Calculated properties

In3AuAl3Ge2 (P-62m, hexagonal), biaxially strained by +2.4% in the (10-10) plane
functional: rev-vdW-DF2
DOS within ~0.2 eV of E_F: 0.408 states/eV per atom

rock-salt indium phosphide (Fm-3m, cubic)
functional: MS2
DOS within ~0.2 eV of E_F: 0.510 states/eV per atom
average Fermi velocity: 7.001 10⁵ m/s

Os4Al (I4/m)
functional: DFT (LDA)
DOS within ~0.2 eV of E_F: 0.924 states/eV per atom

MnAuLi (I4mm, tetragonal)
functional: DFT (PBEsol)
DOS within ~0.2 eV of E_F: 0.373 states/eV per atom
average Fermi velocity: 5.687 10⁵ m/s
spin polarization around the Fermi energy: -22.97 %
C11: 77.59 GPa
C12: 90.29 GPa
C13: 61.66 GPa

TaMoN (P4/nmm, tetragonal), at 6 GPa
functional: DFT (r2SCAN)
DOS within ~0.2 eV of E_F: 0.252 states/eV per atom

InPt5Pd2 (I4/mmm, tetragonal)
functional: DFT (r2SCAN)
DOS within ~0.2 eV of E_F: 1.058 states/eV per atom

Sc2AuGa3 (P3m1, trigonal)
functional: LAK
DOS within ~0.2 eV of E_F: 0.227 states/eV per atom

SrMg2Hg6 (Immm, orthorhombic)
functional: SOGGA
DOS within ~0.2 eV of E_F: 0.379 states/eV per atom